Calculated properties

* Mg2Cd2ZnHgTe6 (space group P1), C2 order with 75% unlike pairs: r2SCAN ΔE relative to the C2 ordered structure (50% unlike pairs) 0.883 meV atom⁻¹